Simulation summary

r²SCAN gives CaMgAl3 (space group I-4m2) an E_form of -0.2 eV per atom.